Calculated properties

Formula	Symmetry	System	Functional	Result
Th2NiC3	Immm, no. 71	-	DFT-r2SCAN	shear modulus μ 64 GPa; Young's modulus (Y) 170 GPa
Li2Co3	P4/nmm, no. 129	-	DFT-PBEsol	mass per unit volume 5.12 g cm⁻³; total density of states (TDOS) at EF 0.87 per eV per atom
Rb2CuC3	R3m, no. 160	-	DFT-HSE06	calculated Eg^dir 3.90 eV; mass per unit volume 2.61 g cm⁻³; energy above the convex hull of competing phases 322 meV atom⁻¹
CaPd2P2	I4/mmm, no. 139	-	DFT-r2SCAN	formation enthalpy -0.93 eV/atom
KBiCl2F6	P6_3/mmc, no. 194	-	DFT-r2SCAN	V/N 20.4 A^3/atom
CuNbS3	Pnma, no. 62	-	r²SCAN+rVV10	formation enthalpy -0.90 eV/atom
VO	P6_3/mmc, no. 194	-	r²SCAN+U	net magnetization 0.00 μB/atom
CsRhSn4	I4/mcm, no. 140	-	DFT-r2SCAN	V/N 32.3 A^3/atom
CaMnF5	C2/c	-	DFT-PBE	formation enthalpy -3.03 eV/atom
RbInH2	Pmma, no. 51	-	DFT-r2SCAN	net magnetization 0.00 μB/atom
RbMgP	P4/nmm, no. 129	-	r²SCAN+rVV10	net magnetization 0.00 μB/atom
LuOCl	Pmmn, no. 59	-	r²SCAN+rVV10	calculated Eg^dir 5.51 eV
Cu3BS3	R3c, no. 161	-	DFT-HSE06	formation enthalpy -0.35 eV/atom
K2NiS2	I4/mmm, no. 139	-	r²SCAN+rVV10	formation enthalpy -0.85 eV/atom
Cs2MnS2	Ibam	-	DFT-HSE06	calculated Eg 3.54 eV
FePdF5	C2/c, no. 15	-	DFT-r2SCAN	mass per unit volume 4.58 g cm⁻³; energy above the convex hull of competing phases 42 meV atom⁻¹; cohesive energy (E_coh) 3.94 eV/atom
YCr4P2	P42/mnm	-	DFT-r2SCAN	V/N 15.3 A^3/atom
Li7Rh5Cu2B4	Cmmm, no. 65	-	DFT-r2SCAN	V/N 11.9 A^3/atom
Ra2DyBiO6	Fm-3m	-	r²SCAN+rVV10	mass per unit volume 9.41 g cm⁻³; energy above the convex hull of competing phases -128 meV atom⁻¹
Na3Sb3O8	P-3, no. 147	-	DFT-r2SCAN	V/N 15.4 A^3/atom
TlFeF4	C2/c	transition: Néel	r²SCAN+U fit to orders, mean field	molecular-field Néel point (fit to ordered spin states) 298 K
Zn2NCl	P-4m2, no. 115	-	DFT-r2SCAN	formation enthalpy -0.56 eV/atom
TaSbIF7	P2_1, no. 4	-	DFT-HSE06	calculated Eg^dir 4.42 eV
NaH2BS3O12	C2	-	r²SCAN+rVV10	mass per unit volume 1.98 g cm⁻³; energy above the convex hull of competing phases 39 meV atom⁻¹; cohesive energy (E_coh) 4.48 eV/atom
BiSiS3	R-3, no. 148	-	r²SCAN+rVV10	calculated Eg^dir 1.45 eV
Cs3Bi	Cmcm, no. 63	-	DFT-PBE	net magnetization 0.00 μB/atom
Ag2AuAsS4	Pmn21	-	DFT-HSE06	calculated Eg 1.61 eV
NaTb4Si3	P-31m	-	the learned potential PET-OMat, at its own relaxed structure and not DFT's	MLIP-relaxed volume 24.81 A^3/atom; ML-potential energy of formation for structures optimised with the same potential -0.500 eV/atom; energy relative to competing phases from a machine-learning potential at its own optimized geometries 143 meV atom⁻¹
LiScO2	R-3m, no. 166	-	DFT-r2SCAN	V/N 10.1 A^3/atom
AgTiCl6	P2_1, no. 4	-	r²SCAN+U	largest site-resolved magnetic moment 0.32 Bohr magnetons; saturation magnetisation μ_0M_s 0.00 T; energy advantage of parallel spin alignment over the best alternative arrangement -13 meV per magnetic atom
NiMnO3	R3c, no. 161	-	DFT-r2SCAN	V/N 9.2 A^3/atom
V2OsN	P6_3/mmc, no. 194	-	DFT-r2SCAN	net magnetization 0.00 μB/atom